Simulation summary

With r2SCAN+rVV10, we obtain for the NbAs2(20-1) (C2/m)/CdTe(100) (F-43m) interface, fit 2 (remark: this method failed a lab check: work of separation) an interfacial work of separation of 0.440 J m-2.
With r2SCAN+rVV10, we obtain for the BeTe(110) (F-43m)/CdS(11-20) (P6_3mc) interface an interfacial work of separation of 0.541 J m-2, a minimum interfacial distance of 2.02 Å and a potential step due to the interface dipole of 0.0464 eV.
With r2SCAN+rVV10, we obtain for the Ga2O3(100) (C2/m)/Ga2Te5(121) (I4/m) interface an interfacial work of separation of 0.387 J m-2, a minimum interfacial distance of 2.06 Å and a potential step due to the interface dipole of -0.476 eV.
Calculations on the LuPd(110) (Pm-3m)/Ra(110) (Im-3m) interface, fit 4 with r2SCAN+rVV10 yield an interfacial work of separation of 1.16 J m-2, a minimum interfacial distance of 3.22 Å and a Φ(LuPd) − Φ(Ra) of 1.18 eV.